First-principles data

tetragonal ZrHfPb2O6 [#123] | PBE | mass density 8.933 g/cc | average nearest-neighbor distance 2.252 Å | cell parameter a 4.169 Å | unit-cell parameter c 8.342 Å | average Hf-site bond length (6 nearest neighbors) 2.080 Å
tetragonal PbCsI3 [#140] | PBEsol | mass density 5.082 g/cc | average nearest-neighbor distance 3.303 Å | cell parameter a 8.614 Å | unit-cell parameter c 12.70 Å | shortest interatomic distance involving Pb 3.157 Å
rhombohedral K2ClI [#166] | PBE | mass density 2.560 g/cc | average nearest-neighbor distance 3.332 Å | cell parameter a 4.777 Å | unit-cell parameter c 23.69 Å | average K-site bond length (6 nearest neighbors) 3.396 Å
cubic FeYS3 [#221] | PBEsol | mass density 4.512 g/cc | average nearest-neighbor distance 2.414 Å | cell parameter a 4.459 Å | average Y-site bond length (12 nearest neighbors) 3.153 Å